DFT results

the reaction CoH* → Co* + H* on Co(0001) / rev-vdW-DF2 (remark: this method puts whole depositions too far uphill) / ΔE of reaction with adsorbates at infinite separation -0.29 eV
wet-etch step in which HF in water breaks the Si-N bond of the SiCN cluster model Si(OH)$_3$-N(CH$_3$)$_2$, 3 further explicit waters, etchant at 1 mol/L, associative path / PBE0-D3(BJ)/SMD//B3LYP-D4 (remark: this method missed its lab check; ωB97M-V's Si-N barriers are far below those from measured etch rates) / activation free energy at 25 °C (largest rise from the reactants or any earlier minimum) 20.0 kJ/mol / log10 of the Eyring rate constant per bond (s⁻¹) at 25 °C and 1 M etchant 9.3